Compound, Symmetry, Case, Theory, Result
Ti4CoCu8Al3, P4/mmm, -, optB88-vdW, magnetic moment 0.25 μB per atom
ordered Ta₀.₅Nb₀.₅C, "C2/m, #12", "ordered, space group R-3m", r2SCAN, density of states within about 0.4 eV of the Fermi level 0.320 states/eV per atom; energy relative to the Cm order -0.135 meV/atom
W₅Mo₇ intermetallic, "P2/m, #10", -, EAM (force field), bulk modulus 293 GPa
In3Ga3PSb5, Pmm2, -, BEEF-vdW, extinction coefficient at 193 nm 2.258
Fe₂CoNi₄ intermetallic, "Imm2, #44", at the lattice parameters of Fe₂PtNi₄, PBEsol, magnetic moment 1.38 μB per atom
Zr3VN, C2/m, -, PBEsol, calculated band gap 0.00 eV
Ga₂CrTeO₈, "Cmmm, #65", "+2.4% (001) biaxial strain, out-of-plane dimension fixed", SevenNet-0 (machine-learned potential), "energy relative to the unstrained cell 11.49 meV/atom; mean in-plane stress, positive in tension 6.613 GPa"
Li3BiSe4, I-42m, -, PBEsol, volume 25.3 Å³ per atom